DFT results

According to DFT-r2SCAN, a neutral missing S atom (v_S) in rock-salt MgS (32-atom supercell) has a mean outward shift of the defect site's first shell of neighbours of -0.066 Å and a largest shift of a host atom of 0.066 Å.

At the DFT-PBE level, a neutral missing O atom (v_O) (next to 2 Ge and 1 Sn) in ordered Sn0.25Ge0.5Si0.25O2 [Cmm2] (24-atom supercell) shows a mean outward shift of the defect site's first shell of neighbours of -0.087 Å and a largest shift of a host atom of 0.285 Å.